First-principles data

## β-Si<sub>3</sub>N<sub>4</sub>(0001) slab covered with 6.0 F/nm² and 6.0 NH/nm², etch step (*N)2SiF2 + CHF3(g) → (*N)SiF3 + *N(CHF2) (CHF3 breaking the Si-N back bond; once the site has reacted with 1 HF; the site also has a dative bond to *NH2), 1.50 nm² slab model
r2SCAN+rVV10 results
remark: one edge is a state of the slab's back
slab HOMO energy vs. vacuum before the reaction step: -6.47 eV
LUMO level of the slab before the etch step (E<sub>vac</sub> = 0): -1.86 eV

## α-cristobalite SiO<sub>2</sub>(101) with 4.9 × 10¹⁴ NH<sub>2</sub> cm⁻², etch step (*O)3Si(NH2) + H2O(g) → (*O)2Si(NH2)(OH) + *OH (H2O breaking the Si-O back bond), 1.63 nm² slab model
r2SCAN+rVV10 results
remark: the surface is metastable, as it has a lower form
slab HOMO energy vs. vacuum before the reaction step: -5.93 eV
LUMO level of the slab before the etch step (E<sub>vac</sub> = 0): -0.49 eV
difference in outward supercell dipole between the transition state and the starting surface (TS minus surface): -0.04 e Å